Simulation summary

r2SCAN+rVV10 gives gahnite (ZnAl2O4) a lattice constant a of 8.062 Å. Measurements on it find a = 8.062 Å (spinel).
r2SCANh predicts that Sr2AlNbO6 [Fm-3m] has a volume of 11.7 Å³ per atom.